Computed values

When GdInAl₃ (space group I4mm, tetragonal) is calculated with HSE03 (remark: not the ground state), the calculated energy band gap is 0.00 eV.